Computed values

Ni₄PdPt in C2/m, monoclinic was studied in DFT (r2SCAN) (remark: metallic, and in good metals electrons carry most of the heat), where its B/G equals 2.54, its longitudinal acoustic velocity equals 5.12 km s⁻¹, its transverse speed of sound equals 2.60 km s⁻¹, its mean sound speed equals 2.91 km s⁻¹, its θD equals 376 K and its glass limit of κ_lat equals 1.1 W m-1 K-1.